Simulation summary

the reactant complex of the gas-phase oxidative addition Ru(CH2CHCHCH2)(CO)2 + CH3CH2I → Ru(CH2CHCHCH2)(C2H5)I(CO)2, singlet by PBE0-D3(BJ)//ωB97X-D3(BJ) (remark: not checked against measurements) => H − H(separated reactants) at 298 K -89.2 kJ mol⁻¹